{"formula": "WTiSi2C4", "sg": "P3m1", "case": "(11-20) surface, 4.7 Å film", "xc": "PET-MAD-S 1.6 (machine-learned potential)", "surface energy γ [J/m2]": 2.25}
{"formula": "Cu2MgBaSi2", "sg": "P-3m1", "xc": "GGA-PBEsol", "incompressibility [GPa]": 74}
{"formula": "Sc4N2Se3", "sg": "C2/m", "case": "(010) surface, 7.3 Å film", "xc": "LDA", "remark": "doubtful: it includes the strain energy of another functional's geometry", "surface energy γ [J/m2]": 1.22}
{"formula": "MoWTe4", "sg": "Cmm2", "case": "freestanding sheet, 1 layer", "xc": "HSE", "ionization potential (IP) [eV]": 5.10}
{"formula": "In2Ni2Ca", "sg": "C2/m", "case": "(010) surface, 9.9 Å film", "xc": "r2SCAN+rVV10", "remark": "doubtful", "DOS within ~0.2 eV of E_F [states/eV per atom]": 0.680}
{"formula": "AgAu4Ni", "sg": "P4/mmm", "xc": "EAM (force field)", "atomic volume [Å³ per atom]": 16.0}
{"formula": "BaSe2S", "sg": "P-421m", "case": "(100) surface, 14.1 Å film", "xc": "PBEsol+D3(BJ)", "E_vac − E_CBM [eV]": 4.02}
{"formula": "Sc5Ru4Ga", "sg": "P4/mmm", "case": "(101) surface, 9.4 Å film", "xc": "HISS", "DOS within ~0.2 eV of E_F [states/eV per atom]": 0.447}
{"formula": "AlAg3Au4", "sg": "P4/mmm", "case": "(110) surface, 10.5 Å film", "xc": "optB88-vdW", "work function Φ [eV]": 4.88}
{"formula": "Ni4PdPt2", "sg": "R3m", "xc": "GGA-PBEsol", "net magnetic moment μ [Bohr magnetons per atom]": 0.52}
{"formula": "Li2MgSiSe2S2", "sg": "C2", "xc": "optB88-vdW", "speed of sound (longitudinal, polycrystalline) [km s⁻¹]": 4.872, "transverse acoustic velocity v_T in polycrystalline form [km s⁻¹]": 2.539, "Debye temperature Θ_D from the average sound velocity [K]": 301.6}
{"formula": "ScHfPt", "sg": "Pnma", "case": "Ni substituting for Pt, 1 in 8", "xc": "r²SCAN", "DOS within ~0.4 eV of E_F [states/eV per atom]": 0.636}
{"formula": "Ga6Se5S", "sg": "P3m1", "case": "neutral interstitial selenium (Se_i), 36-atom cell", "xc": "r2SCAN+D3(BJ)", "displacement d_max of the most displaced host atom [Å]": 0.733}
{"formula": "clinopyroxene FeLiSi2O6", "sg": "C2/c", "case": "(110) surface, 12.6 Å film", "xc": "r2SCAN+rVV10", "remark": "not the ground state", "ionization potential (IP) [eV]": 6.97}
{"formula": "ZnSc2", "sg": "Pnma", "xc": "PET-OMAD-S (machine-learned potential)", "atomic volume [Å³ per atom]": 19.9}
{"formula": "cinnabar-type mercuric selenide", "case": "mercury-site silicon (SiHg), 1 in 12", "xc": "r2SCAN+rVV10", "unit-cell edge length a [Å]": 4.150, "lattice parameter c [Å]": 9.921, "average distance from the dopant site to its 2 nearest neighbors [Å]": 2.541, "relative change in volume per atom [%]": -2.711}
{"formula": "GaCo2Fe", "sg": "Fm-3m", "case": "(110) surface, 8.0 Å film", "xc": "rev-vdW-DF2", "net magnetic moment μ [Bohr magnetons per atom]": 1.19}
{"formula": "Cu2SiS3", "sg": "Cmc21", "case": "(100) surface, 16.2 Å film", "xc": "HSE", "surface energy γ [J/m2]": 0.16}
{"formula": "SrAgCuGe2", "sg": "I-4m2", "case": "neutral Ag interstitial, 25-atom cell", "xc": "GGA-PBEsol", "DOS within ~0.4 eV of E_F [states/eV per atom]": 0.305}
{"formula": "RuNbK2O6", "sg": "Fm-3m", "case": "neutral missing niobium atom (VNb), 40-atom cell, from the pure elements", "xc": "PET-MAD-S 1.6 (machine-learned potential)", "defect formation energy [eV]": 10.49}
{"formula": "NbK3O8", "sg": "I-42m", "case": "potassium-site barium (BaK) (8-fold site), 1 in 12", "xc": "PET-OMat-S (machine-learned potential)", "energy of substitution [eV]": -2.14}
{"formula": "BaGaAlTe4", "case": "(100) film, about 8 Å thick (on the ordered crystal's own axes)", "xc": "HSEsol", "theoretical direct band gap [eV]": 2.301}
{"formula": "Zn7CdS7Se", "sg": "P3m1", "xc": "HSE", "unit-cell edge length a [Å]": 3.884, "lattice parameter c [Å]": 25.66}
{"formula": "Zn4Cu4Ca", "sg": "I4/m", "case": "(101) surface, 7.6 Å film", "xc": "rMS-RPBEl", "theoretical bandgap energy [eV]": 0.00}